Calculated properties

Calculations on a N_O center in polar orthorhombic HfO2 [Pca2_1] (charge 0, spin 1/2, on the O site with 3 Hf at a mean 2.10 Å, about C1 symmetry, nucleus: Hf with 6 O at 2.04 to 2.27 Å and 1 N at 2.18 Å, 2.18 Å from the atom with the most spin) with DD-PBE0 on HSE06 geometries (remark: the electron may be partly the host's own; the isotropic part lacks core polarization) yield an A_iso(¹⁷⁷Hf) of -20.4 MHz and a ¹⁷⁷Hf dipolar HFC A_dip (A∥ = A_iso + 2A_dip) of -0.44 MHz.